Simulation summary

With r2SCAN+rVV10//rev-vdW-DF2, we obtain for the reaction H2* → 2 H* on Al/Sc-terminated Al3Sc(111) precovered with 16.4 Al per nm² (periodic surface cell of 1.16 square nanometres) (remark: not checked against measurements; the surface itself rearranges) a reaction energy (each species adsorbed separately) of -0.39 eV.